Computed values

* Sr7Bi3O2 [I4/mmm], neutral Bi-on-Sr antisite defect (site 3 of 3), 24-atom cell: DFT (r2SCAN) average DOS within approximately ±0.4 eV of the Fermi level 0.174 states/eV per atom
* UNi2P2 [I4/mmm], Zn substitutional on Ni, 1 in 10: DFT-PBEsol average DOS within approximately ±0.4 eV of the Fermi level 1.287 states/eV per atom, spin polarisation of the electronic states near the Fermi level 36.52 %, net magnetic moment of the simulation cell (spin only) 7.124 μB, maximum local spin moment 1.256 μB
* ZrAuCu4 [F-43m], neutral Cu-on-Zr antisite, 24-atom cell: r²SCAN+SOC average DOS within approximately ±0.4 eV of the Fermi level 0.437 states/eV per atom
* CrPt6Ga [P4/mmm], Zn substitutional on Ga, 1 in 4: DFT-PBEsol average DOS within approximately ±0.4 eV of the Fermi level 0.920 states/eV per atom, spin polarisation of the electronic states near the Fermi level 43.35 %, net magnetic moment of the simulation cell (spin only) 9.205 μB, maximum local spin moment 2.512 μB
* Ta3PbS6 [P63/mcm], Nb substitutional on Ta (site 1 of 2), 1 in 12: rev-vdW-DF2 average DOS within approximately ±0.4 eV of the Fermi level 0.321 states/eV per atom
* LaRhSn2 [R-3m]: r²SCAN+rVV10 average DOS within approximately ±0.4 eV of the Fermi level 0.489 states/eV per atom
* Zr2Si [I4/mcm], Bi substituting for Si, 1 in 8: DFT (LDA) average DOS within approximately ±0.4 eV of the Fermi level 0.565 states/eV per atom
* Sc4BBrCl4 [C2/m], neutral Cl vacancy (4-fold site), 30-atom cell: HISS average DOS within approximately ±0.4 eV of the Fermi level 0.289 states/eV per atom
* CaZn2Al2 [Cmme], Ge substituting for Al (5-fold site), 1 in 12: HISS average DOS within approximately ±0.4 eV of the Fermi level 0.270 states/eV per atom
* BaMgAu2Ga [I-4m2]: r²SCAN+D3(BJ) average DOS within approximately ±0.4 eV of the Fermi level 0.505 states/eV per atom
* RuCu3Al8 [Pm-3m]: r²SCAN+rVV10 average DOS within approximately ±0.4 eV of the Fermi level 0.366 states/eV per atom
* Mg4Sc5Au [P4/mmm], Ag substitutional on Mg (8-fold site), 1 in 16: WC average DOS within approximately ±0.4 eV of the Fermi level 1.070 states/eV per atom
* YPt2Al [R-3m], neutral missing Pt atom, 32-atom cell: DFT-PBEsol average DOS within approximately ±0.4 eV of the Fermi level 0.472 states/eV per atom
* Zr2Ir2FeCo [C2/m]: DFT-PBEsol average DOS within approximately ±0.4 eV of the Fermi level 1.048 states/eV per atom, spin polarisation of the electronic states near the Fermi level -7.92 %, maximum local spin moment 1.912 μB, mixing energy relative to ZrIrCo and ZrIrFe in the Imma structure -4.139 meV atom⁻¹
* BaPdBiSb [P21/m], neutral Ba vacancy, 32-atom cell: hybrid DFT (HSE06) average DOS within approximately ±0.4 eV of the Fermi level 0.337 states/eV per atom
* Cu6InO8 [Fm-3m]: rMS-RPBEl average DOS within approximately ±0.4 eV of the Fermi level 0.433 states/eV per atom